r2SCAN gives LiZn4N3 in Cm a ΔH$_{f}$ of -0.1 eV atom⁻¹.
r2SCAN+rVV10 predicts that InEuBS$_{4}$ in #9 has a ΔH$_{f}$ of -1.2 eV atom⁻¹.
r2SCAN predicts that U$_{5}$Si$_{2}$B$_{4}$ in #71 has a ΔH$_{f}$ of -0.4 eV atom⁻¹.
PBE gives Cr$_{2}$Y$_{2}$C$_{3}$ in #12 a ΔH$_{f}$ of -0.3 eV atom⁻¹.
HSE06 gives BaSO$_{4}$ in #141 a ΔH$_{f}$ of -2.3 eV atom⁻¹. In the lab, BaSO4 (Pnma) shows a formation enthalpy of -1465 kJ/mol, or -2.531 eV/atom (298.15 K).
r2SCAN+D4 gives CdXe2Br2 in R-3m a ΔH$_{f}$ of -0.7 eV atom⁻¹.
r2SCAN predicts that Cu3(NH3)4Br4 in I4/m has a ΔH$_{f}$ of -0.4 eV atom⁻¹.
PBE gives VB$_{3}$ in #166 a ΔH$_{f}$ of -0.5 eV atom⁻¹.
r2SCAN predicts that Be$_{3}$Ti$_{3}$ZrSi$_{3}$ in #38 has a ΔH$_{f}$ of -0.6 eV atom⁻¹.
PBE gives Mn$_{3}$F$_{8}$ in #2 a ΔH$_{f}$ of -2.4 eV atom⁻¹.
r2SCAN+U predicts that RhCrTeO$_{6}$ in #102 has a ΔH$_{f}$ of -1.5 eV atom⁻¹.
r2SCAN predicts that Na2CoH5 in Fmm2 has a ΔH$_{f}$ of -0.1 eV atom⁻¹.